1. tetragonal Al₂MoO₆ (space group P4₂/mnm, no. 136): DD-r²SCANH with spin-orbit coupling excess of the least direct gap over the band gap by DD-r2SCANH 0.00 eV
2. Y4Al2O9 (space group P21/c): DD-r²SCANH with spin-orbit coupling excess of the least direct gap over the band gap by DD-r2SCANH 0.06 eV
3. orthorhombic ordered CdSe₀.₂₅S₀.₇₅ (space group Pmn2₁, no. 31): DD-r²SCANH with spin-orbit coupling excess of the least direct gap over the band gap by DD-r2SCANH 0.00 eV
4. monoclinic Sr₂Ti₃O₈ (space group C2/m, no. 12): DD-r²SCANH with spin-orbit coupling excess of the least direct gap over the band gap by DD-r2SCANH 0.17 eV
5. monoclinic Cd₃Se₂S (space group Cc, no. 9): DD-r²SCANH with spin-orbit coupling excess of the least direct gap over the band gap by DD-r2SCANH 0.00 eV
6. spinel cadmium thioaluminate: DD-r²SCANH with spin-orbit coupling excess of the least direct gap over the band gap by DD-r2SCANH 0.00 eV
7. TlLuS2 (space group R-3m): DD-r²SCANH with spin-orbit coupling excess of the least direct gap over the band gap by DD-r2SCANH 1.56 eV
8. monoclinic AgMgInTe₃ (space group Cm, no. 8): DD-r²SCANH with spin-orbit coupling excess of the least direct gap over the band gap by DD-r2SCANH 0.00 eV
9. tetragonal ZnBeO₂ (space group I4̄2d, no. 122): DD-r²SCANH with spin-orbit coupling excess of the least direct gap over the band gap by DD-r2SCANH 0.00 eV
10. rhombohedral ordered Cd₀.₈Zn₀.₂Te (space group R3m, no. 160): DD-r²SCANH with spin-orbit coupling excess of the least direct gap over the band gap by DD-r2SCANH 0.00 eV
11. tetragonal ordered Zr₀.₇₅Ti₀.₂₅O₂ (space group I4̄2m, no. 121): DD-r²SCANH with spin-orbit coupling excess of the least direct gap over the band gap by DD-r2SCANH 0.10 eV
12. orthorhombic Mg₂GaPN₄ (space group Pmn2₁, no. 31): DD-r²SCANH with spin-orbit coupling excess of the least direct gap over the band gap by DD-r2SCANH 0.00 eV
13. rhombohedral Ba₂PCl (space group R3̄m, no. 166): DD-r²SCANH with spin-orbit coupling excess of the least direct gap over the band gap by DD-r2SCANH 0.00 eV
14. tetragonal Cs₂KTa(O₂)₄ (space group I4̄2m, no. 121): DD-r²SCANH with spin-orbit coupling excess of the least direct gap over the band gap by DD-r2SCANH 0.10 eV
15. NaBiO3 (space group Pnma): DD-r²SCANH with spin-orbit coupling excess of the least direct gap over the band gap by DD-r2SCANH 0.00 eV
16. rhombohedral BaAl₂Sb₂O₇ (space group R32, no. 155): DD-r²SCANH with spin-orbit coupling excess of the least direct gap over the band gap by DD-r2SCANH 0.36 eV
17. hexagonal TbHBr₂ (space group P6₃/mmc, no. 194): DD-r²SCANH (remark: 4f levels left out) excess of the least direct gap over the band gap by DD-r2SCANH 0.11 eV
18. wurtzite-derived Zn₂PN₃: DD-r²SCANH with spin-orbit coupling excess of the least direct gap over the band gap by DD-r2SCANH 0.80 eV
19. chalcopyrite CdSnP2 (space group I-42d): DD-r²SCANH with spin-orbit coupling excess of the least direct gap over the band gap by DD-r2SCANH 0.00 eV
20. orthorhombic BaLu₂O₄ (space group Cmcm, no. 63): DD-r²SCANH with spin-orbit coupling excess of the least direct gap over the band gap by DD-r2SCANH 0.02 eV
21. Sr2SnO4 (space group Cmce): DD-r²SCANH with spin-orbit coupling excess of the least direct gap over the band gap by DD-r2SCANH 0.10 eV
22. triclinic BaSi₇P₁₀ (space group P1, no. 1): DD-r²SCANH with spin-orbit coupling excess of the least direct gap over the band gap by DD-r2SCANH 0.10 eV
23. triclinic Tl₃SiTe₃ (space group P1̄, no. 2): DD-r²SCANH with spin-orbit coupling excess of the least direct gap over the band gap by DD-r2SCANH 0.03 eV
24. trigonal LiScTeSe (space group P3m1, no. 156): DD-r²SCANH with spin-orbit coupling excess of the least direct gap over the band gap by DD-r2SCANH 0.45 eV